Calculated properties

Q: What does r²SCAN give for double perovskite WMgGdNaO6?
A: The shear modulus G is 76 GPa and the modulus of elasticity is 193 GPa.

Q: What does r²SCAN give for the (130) facet of Hf4YN6 (space group Cmcm)?
A: The work function φ is 1.99 eV.

Task: estimate the r2SCAN+rVV10 result for In3AgBa6 (space group Amm2).
Answer: volume 42.5 Å3/atom

Task: estimate the r²SCAN result for the neutral point defect V_O in Ag3NaO2 (space group Ibam) (oxygen chemical potential at its upper limit).
Answer: defect formation enthalpy ΔH_f 2.07 eV

Q: What does HSE give for CuAu-I In0.5Al0.5As?
A: The calculated smallest direct gap is 1.53 eV and the calculated E_g (with SOC) is 1.42 eV.

Q: What does r2SCAN+rVV10 give for Bi4Hg3Sr3 (space group I-43d)?
A: The formation energy of the most stable exchange antisite pair is 0.89 eV.

Q: What does r2SCAN+rVV10 give for the (012) facet of GeC6P2H18Cl4 (space group P21/c)?
A: The surface formation energy is 0.16 J/m².

Q: What does r²SCAN give for the (001) facet of alpha-MoCs2O4?
A: The ionization energy is 5.71 eV.

Task: estimate the r2SCAN+rVV10 result for ZrY4N5 (space group I4/m).
Answer: volume 13.9 Å3/atom

Task: estimate the r2SCAN, against HSE06's band edges result for the point defect Br_i in ordered Mg0.5Cd0.5SiP2 (space group I-4).
Answer: donor level below the CBM 0.54 eV, acceptor ionization energy ΔE_A from the valence band edge 1.74 eV and deepest defect energy level (above the VBM or below the CBM, whichever is closer) 0.54 eV

Task: estimate the r²SCAN result for PtZr3C (space group Pnma).
Answer: volume 17.9 Å3/atom

Measurements on Mo3C2 (phase not stated) find a formation enthalpy of -64 kJ/mol.
Task: estimate the GGA-PBEsol result for Mo3C2 (space group R-3c).
Answer: formation energy -0.14 eV/atom

Task: estimate the r2SCAN+rVV10 result for Sc2Ba3F12 (space group P4/mbm).
Answer: magnetic moment 0.00 μB/atom

Task: estimate the r2SCAN+rVV10 result for Al2MgSiN4 (space group I-42m).
Answer: shear modulus G 120 GPa and modulus of elasticity 300 GPa

Task: estimate the r²SCAN result for the (112) facet of CuZrGeAs (space group P4/nmm).
Answer: r²SCAN adsorption energy of H -0.73 eV, r²SCAN adsorption energy of Cl -1.94 eV and r2SCAN-calculated ΔΔE_ads(H − Cl) 1.21 eV

Q: What does r2SCAN+U give for CaNiSi2O6 (space group C2/c)?
A: The free energy of adsorption ΔG_ads of OH is 1.10 eV, the η_OER is 1.23 V, the ΔG_O* − ΔG_OH* is 2.46 eV and the abs(ΔG_O* − ΔG_OH* − 1.6 eV) is 0.86 eV.

Task: estimate the r²SCAN result for the (101) facet of SnNb (space group Pnma).
Answer: r2SCAN molecular adsorption energy of H2O -0.85 eV

Q: What does r²SCAN give for ordered ScIn0.75Al0.25 (space group P4/mmm) (remark: the magnetic order is undecided)?
A: The magnetic moment is 0.00 μB/atom.

Q: What does r²SCAN give for the (100) facet of Ta3ZrC4 (space group I4/mmm) (remark: on (100), O next to Zr, H to C and Zr)?
A: The H2O dissociation barrier relative to the adsorbed molecule at the r2SCAN level is 0.50 eV and the r2SCAN transition-state energy for H2O dissociation is -0.213 eV.

Q: What does PBEsol, with the gap widened to HSE06's give for Al2BeSiN4 (space group I-42m) (carriers: electrons)?
A: The optical dielectric constant ε_∞ with the gap opened to match HSE06 is 4.1 and the static dielectric constant ε_0 with a scissor correction to the HSE06 gap is 8.5.

When Tl2SiS3 (P-1) is measured, the band gap is 2.6 eV.
Task: estimate the r2SCAN+rVV10 result for Tl2SiS3 (space group P-1).
Answer: calculated E_gap 2.24 eV

Q: What does r²SCAN give for the (10-11) surface of Dy2Fe14Al3 (space group R-3m)?
A: The work function φ is 3.93 eV.

Task: estimate the r²SCAN result for Ga10Ti40PN20 (space group Amm2) (NSP calculation).
Answer: formation energy -1.28 eV/atom

Q: What does r2SCAN+rVV10 give for In2Te (space group P-3m1)?
A: The magnetic moment is 0.00 μB/atom.